SiHCl3 adsorbed on Si-terminated CoSi2(111) precovered with 2.7 Me-amd per nm², 1.49 nm² cell, Me-amd: N,N'-dimethylacetamidinate by rev-vdW-DF2 (remark: the layer has a lower arrangement that the search missed) -> net Bader charge on the adsorbate -0.04 e, work function change on adsorption 0.15 eV, highest harmonic wavenumber of the adsorbate 2206 cm-1
β-Ga2O3 (C2/m), interstitial H next to interstitial O, net spin 1 μB at charge 0 and 0 μB at charge -1, in a metastable form at charge 0 by DD-r2SCAN (remark: one charge is never the lowest (negative U); the host also self-traps holes; such values missed their lab check) -> vertical emission energy if radiative (hole capture at charge -1) 0.78 eV, vertical photoionization energy (hole release from charge 0) 4.99 eV